r²SCAN run on Pb4SSe3 [R-3m], using the Ba4SSe3 cell parameters finished: mean distance to the nearest neighbour = 3.285 Å, mean distance from the Pb site to its 6 nearest neighbours = 3.295 Å
PBEsol run on AuGeSb [P213], on the lattice of AuSnSb finished: mean distance to the nearest neighbour = 2.717 Å, mean distance from the Ge site to its 4 nearest neighbours = 2.711 Å
HSE06 run on SnPb7S6Se2 [P2/m], +3% biaxial (100) strain at constant perpendicular cell length finished: mean distance to the nearest neighbour = 2.996 Å, shortest distance from Pb to its first shell of neighbours = 2.957 Å, longest distance from Pb to its first shell of neighbours = 3.127 Å
r²SCAN+D3(BJ) run on C8H7ClO2Ru [P-1], +3% biaxial strain in the (001) plane, other dimensions held finished: mean distance to the nearest neighbour = 1.226 Å, shortest distance from Ru to its first shell of neighbours = 1.859 Å, longest distance from Ru to its first shell of neighbours = 1.861 Å
HSE06 run on ZnTe [P42/mnm], [110], [001] shear strain component = +1.5% finished: mean distance to the nearest neighbour = 2.636 Å, shortest distance from Te to its first shell of neighbours = 2.633 Å, longest distance from Te to its first shell of neighbours = 2.694 Å
HSE06 run on BiMgKI6 [P312], +1.5% biaxial (0001) strain at constant perpendicular cell length finished: mean distance to the nearest neighbour = 3.043 Å, shortest distance from Mg to its first shell of neighbours = 2.947 Å, longest distance from Mg to its first shell of neighbours = 2.947 Å
PBEsol run on Al5AgCu4 [P4/mmm], using the Cu4NiAl5 cell parameters finished: mean distance to the nearest neighbour = 2.522 Å, mean distance from the Ag site to its 8 nearest neighbours = 2.683 Å
r²SCAN run on ε-Fe, [11-20], [1-100] shear strain component = +3.6% finished: mean distance to the nearest neighbour = 2.376 Å, shortest distance from Fe to its first shell of neighbours = 2.376 Å, longest distance from Fe to its first shell of neighbours = 2.472 Å
r²SCAN run on Zn2Pb2SeTe3 [Pmm2], using the Pb2Cd2SeTe3 cell parameters finished: mean distance to the nearest neighbour = 2.886 Å, mean distance from the Zn site to its 6 nearest neighbours = 3.006 Å
HSE06+D3 run on TaScS4 [P2/m], +2.4% biaxial (100) strain at constant perpendicular cell length finished: mean distance to the nearest neighbour = 2.463 Å, shortest distance from Ta to its first shell of neighbours = 2.420 Å, longest distance from Ta to its first shell of neighbours = 2.481 Å
HSE06 run on Al7GaP2As6 [Pm], +2% biaxial (100) strain at constant perpendicular cell length finished: mean distance to the nearest neighbour = 2.444 Å, shortest distance from Ga to its first shell of neighbours = 2.445 Å, longest distance from Ga to its first shell of neighbours = 2.511 Å
HSE06+D3 run on Mo2HfSe8 [P-3m1] finished: mean distance to the nearest neighbour = 2.308 Å, lattice constant a = 7.487 Å, mean distance from the Se site to its first shell of neighbours = 2.294 Å